Task: estimate the RPBE result for the (110) face of CoMoSi (F$\bar{4}$3m, cubic) (film 9.7 angstroms in thickness).
Answer: highest spin magnetic moment among all atomic sites 0.004 μ_B

Task: estimate the DFT-r2SCAN result for a neutral In vacancy in In$_{2}$Au$_{4}$Rb (I4/mcm, tetragonal) (28 atoms per supercell, pure elements as reference).
Answer: formation energy E$_{f}$ 1.5 eV

Task: estimate the PBE+D3(BJ) result for As replacing S in 1T-SnSSe (1 out of 9).
Answer: ΔE$_{sub}$ 1.6 eV

Task: estimate the DFT (LDA) result for the (10-10) surface of MoGe (P6/mmm) (10.9 Å film).
Answer: average DOS within approximately ±0.2 eV of the Fermi level 0.619 states/eV per atom